Computed values

We ran rev-vdW-DF2 on SiI₂/Si-terminated Mo₃Si(110) with an N precoverage of 14.8 nm⁻² (1.35 nm² cell) (remark: the surface itself rearranges; the layer rearranges into a lower form than its reference; the layer has a lower arrangement that the search missed; may include a further rebuilding of the surface) and found that its Bader net charge Q_ads is 0.03 e, its adsorbate-induced work function change is -0.14 eV and its highest harmonic vibrational frequency of the adsorbate is 338 cm^-1.
When B-precovered Mo(321) (16.2 B per nm²) with adsorbed BH₃ (1.11 nm² cell) is calculated with rev-vdW-DF2 (remark: the search may have missed a lower arrangement of the layer), the Bader net charge Q_ads is -0.32 e, the adsorbate-induced work function change is 0.08 eV and the highest harmonic vibrational frequency of the adsorbate is 2495 cm^-1.
When Al(dmap)(CH3) adsorbed on Al-terminated Ni2Al3(10-11) (dmap: 1-dimethylamino-2-propoxide) is calculated with rev-vdW-DF2, the Bader net charge Q_ads is -0.58 e, the ΔWF on adsorption, 1.21 nm² per adsorbate is -1.33 eV and the highest harmonic vibrational frequency of the adsorbate is 3052 cm^-1.
We ran r2SCAN+rVV10 on HBr adsorbed on Si(111), with one F on each top Si atom (coverage 0.87 per nm², intact) (remark: an idealized termination) and found that its sum of the net atomic Bader charges over the adsorbate is 0.02 e and its shift in the local vacuum level above the surface upon adsorption is -0.08 eV.
We ran rev-vdW-DF2 on adsorbed CHOH on Ru(0001) bearing 1.3 preadsorbed 1,1,1,5,5,5-hexafluoroacetylacetonate (hfac) groups per nm² (1.59 nm² cell, hfac: hexafluoroacetylacetonate) and found that its Bader net charge Q_ads is -0.31 e, its adsorbate-induced work function change is -0.12 eV and its highest harmonic vibrational frequency of the adsorbate is 3429 cm^-1.